Calculated properties

[r2SCAN on r2SCAN+rVV10 geometries] free-standing HfO2 slab (parent phase: monoclinic P21/c, orientation: (111), cation layers: 6), bare, 1 La_Hf and 1 H_i per 49 Å² cell, dopant sites in the top cation layer (remark: the same calculation in r2SCAN+rVV10 missed its lab check): segregation energy relative to the film center (negative if favorable) = -2.929 eV per La
[one-shot HSE06 on r2SCAN+rVV10 orbitals and geometries] slab model of the antipolar orthorhombic Pbca ZrO2 (001) surface (free-standing, 6 cation layers), orientation given for a 10.1 × 5.3 × 5.1 Å bulk cell, uncapped, lanthanum doping in the second cation plane, 2 La in place of Zr with 1 oxygen vacancy per 53 Å² cell (remark: the same calculation in r2SCAN+rVV10 missed its lab check; the doped film is only metastable with the dopants in the middle): segregation energy relative to the film center (negative if favorable) = -0.755 eV per La